DFT results

* As2K2Ni3O10 (space group R-3m, #166): r2SCAN+U mean atomic volume 15.6 Å³/atom